First-principles data

Cd₅S₂SeTe₂ (010) surface in Cm, #8, 6.5 Å film | DFT (LDA) | electron affinity 4.22 eV
Sc₂MnGe₂ (100) surface in P4/mbm, #127, 13.0 Å film | HISS (remark: not the ground state) | work function 3.25 eV
Mg2Co3Ga, (10-10) film, about 8 Å thick (on the ordered crystal's own axes), with Ru for the outermost Co | DFT-PBEsol | magnetic moment 0.54 μB per atom
K₄ZnSb₂ in R3̄m, #166, point defect Cu_Zn, 1 in 4 | DFT-r2SCAN | lattice constant a 5.969 Å | lattice constant c 28.90 Å | mean distance from the doped site to its 2 nearest neighbours 2.440 Å | change in volume per atom -0.813 %
Zr₃NbTe₈ in R3̄m, #166, freestanding sheet, 1 layer | rVV10 (remark: doubtful) | density of states within about 0.2 eV of the Fermi level 0.289 states/eV per atom
FePt₂Zn in P4/mmm, #123, point defect Cr_Fe, 1 in 8 | SevenNet-0 (machine-learned potential) | substitution energy -0.50 eV
MgPb₃Sn₂Se₆ in P3m1, #156, point defect V_Se⁰ (site 5 of 6), 36-atom cell | DFT-r2SCAN | theoretical widest gap near the Fermi level 0.272 eV | theoretical gap between filled and empty levels 0.272 eV
Mg₄ScRh₅ (110) surface in P4/mmm, #123, 6.6 Å film | rMS-RPBEl | work function 4.17 eV
Ca2In2S5 in P-3m1 | rVV10 | formation energy -1.41 eV per atom
Ni₂InO₄ in I4₁/amd, #141, point defect Mn_Ni, 1 in 8 | DFT-PBEsol | substitution energy -2.43 eV
Y₄AsTe₃ in Cmmm, #65, point defect Ni_As, 1 in 4 | DFT-HSE06 | density of states within about 0.4 eV of the Fermi level 0.366 states/eV per atom
Ba₆GaSb₂ in P31m, #157 | HSE03 | density of states within about 0.4 eV of the Fermi level 0.900 states/eV per atom